formula & space group & system & functional & remark & result \\
\hline
okayamalite (Ca2SiB2O7) & - & substitutional nitrogen impurity at the oxygen site (N(O)), 8f site at (0.08, 0.18, 0.81) & DD-RSH-CAM & - & trap level E_t − E_v (2+/+) 2.12 eV; trap depth E_c − E_t (2+/+) 7.66 eV; trap level E_t − E_v (+/0) 2.36 eV; trap depth E_c − E_t (+/0) 7.43 eV; trap level E_t − E_v (0/-) 4.13 eV; trap depth E_c − E_t (0/-) 5.65 eV \\
hexagonal Mg7 Ru1 Y3 & #194 & dilute Sn impurity & r2SCAN & it replaces Mg & enthalpy of solution at saturation 0.61 eV; solute relaxation volume -3.1 Å³ per solute atom \\
monoclinic In5 Rb1 S8 & #12 & antisite indium on the rubidium sublattice (In(Rb)) & r²SCAN with HSE06 band edges & further charges may be stable & trap level E_t − E_v (2+/0) 1.41 eV; trap depth E_c − E_t (2+/0) 0.92 eV \\
(10-1)-oriented monoclinic Ni1 Pd1 Si2 surface & #11 & top layer Si, then Si and NiPd & r2SCAN & - & vacuum work function 5.00 eV \\